First-principles data

r2SCAN+U+rVV10 run on TlMoCl6 (space group R-3) finished: heat of formation = -1.03 eV atom⁻¹